First-principles data

1. AgUI6 in P-31m: r²SCAN+rVV10 shifted to the HSE06 gap calculated energy difference ΔE (absorption onset minus band gap) 0.11 eV, direct absorption edge (α = 10 μm⁻¹) 1.81 eV, direct optical absorption coefficient α at λ = 589 nm 7.9 per μm, ideal solar conversion efficiency of a 0.5 micron thick PV cell without phonon-assisted absorption 29.6 %
2. Y2ScN3 in Immm: r²SCAN shifted to the HSE06 gap calculated energy difference ΔE (absorption onset minus band gap) 0.53 eV, direct absorption edge (α = 10 μm⁻¹) 1.75 eV, direct optical absorption coefficient α at λ = 589 nm 18 per μm, ideal solar conversion efficiency of a 0.5 micron thick PV cell without phonon-assisted absorption 17.8 %